First-principles data

We ran transition-state theory on r2SCAN+rVV10 (no better than guessing on published processes) on the initial uptake of tetrakis(dimethylamido)hafnium after the inhibitor acetic acid (100 Pa; a layer with a one-molecule gap in each cell wherever it stays) on pair of bare W(110) and, as its reference, amorphous Al₂O₃ with 7.2 OH/nm² (gas-phase precursor at a pressure of 10 Pa) (remark: this method missed its lab check on sticking probabilities; first steps on ideal surfaces, not a film's selectivity; one patch of a glass that a learned potential made; the limits are for a further step that takes 1 s or no time; the slab has a lower form; this approach missed its lab check on selectivity; uptake on Al2O3 may be too low; uptake on W(110) is rough) and found that its lower limit of log10 of the uptake rate on W(110) over that on Al2O3 (350 °C) is -7.0 and its upper limit of log10 of the uptake rate on W(110) over that on Al2O3 (350 °C) is -5.2.